DFT results

When La<sub>3</sub>CoInS<sub>7</sub> (P6<sub>3</sub>) is calculated with r²SCAN, the Co quadrupolar coupling constant C<sub>Q</sub> (absolute value) is 105 MHz, the highest ν<sub>NQR</sub>(Co) is 22.5 MHz, the main component V<sub>zz</sub> of the EFG tensor at In is -2.46 ×10²¹ V/m², the η<sub>Q</sub>(In) is 0.00, the In quadrupolar coupling constant C<sub>Q</sub> (absolute value) is 45.9 MHz and the highest ν<sub>NQR</sub>(In) is 7.65 MHz.
When Zr<sub>3</sub>BN (Cmcm) is calculated with r²SCAN, the N quadrupolar coupling constant C<sub>Q</sub> (absolute value) is 0.416 MHz and the highest ν<sub>NQR</sub>(N) is 0.326 MHz.
We ran r²SCAN on HfZr<sub>2</sub>Rh<sub>5</sub> (Pbam) and found that its Zr quadrupolar coupling constant C<sub>Q</sub> (absolute value) is 4.93 MHz and its highest ν<sub>NQR</sub>(Zr) is 1.37 MHz.
When Sr<sub>2</sub>NiPdAl<sub>4</sub> (Amm2) is calculated with r²SCAN, the Pd quadrupolar coupling constant C<sub>Q</sub> (absolute value) is 136 MHz and the highest ν<sub>NQR</sub>(Pd) is 40.5 MHz.
When Ba<sub>4</sub>GaNbO<sub>8</sub> (P2<sub>1</sub>/c) is calculated with r²SCAN, the Nb quadrupolar coupling constant C<sub>Q</sub> (absolute value) is 22.0 MHz and the highest ν<sub>NQR</sub>(Nb) is 3.46 MHz.
We ran r2SCAN+U on K<sub>2</sub>Ni(SO<sub>4</sub>)<sub>2</sub>·6H<sub>2</sub>O (P2<sub>1</sub>/c) and found that its Ni quadrupolar coupling constant C<sub>Q</sub> (absolute value) is 13.2 MHz, its highest ν<sub>NQR</sub>(Ni) is 6.69 MHz, its main component V<sub>zz</sub> of the EFG tensor at S is -0.68 ×10²¹ V/m², its η<sub>Q</sub>(S) is 0.58, its S quadrupolar coupling constant C<sub>Q</sub> (absolute value) is 1.14 MHz and its highest ν<sub>NQR</sub>(S) is 0.603 MHz.
We ran r²SCAN on TiTaSn4 (I4/mcm) and found that its Ta quadrupolar coupling constant C<sub>Q</sub> (absolute value) is 1051 MHz, its highest ν<sub>NQR</sub>(Ta) is 225 MHz, its main component V<sub>zz</sub> of the EFG tensor at Sn is -22.8 ×10²¹ V/m² and its η<sub>Q</sub>(Sn) is 0.41.
We ran r2SCAN+rVV10 on In<sub>2</sub>Nb<sub>3</sub>S<sub>6</sub> (R32) and found that its S quadrupolar coupling constant C<sub>Q</sub> (absolute value) is 3.32 MHz and its highest ν<sub>NQR</sub>(S) is 1.82 MHz.
We ran r2SCAN+U on ZnGaVO<sub>4</sub> (C2/m) and found that its V quadrupolar coupling constant C<sub>Q</sub> (absolute value) is 10.6 MHz and its highest ν<sub>NQR</sub>(V) is 2.23 MHz.
When Ra2OIF (C2/m) is calculated with r2SCAN+rVV10, the I quadrupolar coupling constant C<sub>Q</sub> (absolute value) is 62.4 MHz, the highest ν<sub>NQR</sub>(I) is 16.8 MHz, the main component V<sub>zz</sub> of the EFG tensor at F is 0.71 ×10²¹ V/m² and the η<sub>Q</sub>(F) is 0.94.
We ran r2SCAN+rVV10 on Rb<sub>2</sub>KAs<sub>2</sub>Cl<sub>9</sub> (P321) and found that its K quadrupolar coupling constant C<sub>Q</sub> (absolute value) is 0.854 MHz, its highest ν<sub>NQR</sub>(K) is 0.427 MHz, its main component V<sub>zz</sub> of the EFG tensor at As is -3.98 ×10²¹ V/m², its η<sub>Q</sub>(As) is 0.00, its As quadrupolar coupling constant C<sub>Q</sub> (absolute value) is 29.9 MHz and its highest ν<sub>NQR</sub>(As) is 15.0 MHz.
When MgZr<sub>2</sub>Al<sub>2</sub> (P4/mbm) is calculated with r²SCAN, the Zr quadrupolar coupling constant C<sub>Q</sub> (absolute value) is 34.9 MHz, the highest ν<sub>NQR</sub>(Zr) is 10.4 MHz, the main component V<sub>zz</sub> of the EFG tensor at Al is 0.26 ×10²¹ V/m², the η<sub>Q</sub>(Al) is 0.62, the Al quadrupolar coupling constant C<sub>Q</sub> (absolute value) is 0.924 MHz and the highest ν<sub>NQR</sub>(Al) is 0.260 MHz.
When ZrIn (P4/mmm) is calculated with r²SCAN, the In quadrupolar coupling constant C<sub>Q</sub> (absolute value) is 277 MHz and the highest ν<sub>NQR</sub>(In) is 46.2 MHz.
We ran r²SCAN on O3-type NaCrS<sub>2</sub> and found that its Cr quadrupolar coupling constant C<sub>Q</sub> (absolute value) is 3.45 MHz, its highest ν<sub>NQR</sub>(Cr) is 1.72 MHz, its main component V<sub>zz</sub> of the EFG tensor at S is -1.60 ×10²¹ V/m², its η<sub>Q</sub>(S) is 0.00, its S quadrupolar coupling constant C<sub>Q</sub> (absolute value) is 2.68 MHz and its highest ν<sub>NQR</sub>(S) is 1.34 MHz.
When NaAmS<sub>2</sub> (R-3m) is calculated with r²SCAN, the S quadrupolar coupling constant C<sub>Q</sub> (absolute value) is 1.54 MHz and the highest ν<sub>NQR</sub>(S) is 0.768 MHz.
We ran r²SCAN on Ti5MnAl2 (I4/mmm) and found that its Al quadrupolar coupling constant C<sub>Q</sub> (absolute value) is 3.14 MHz and its highest ν<sub>NQR</sub>(Al) is 0.943 MHz.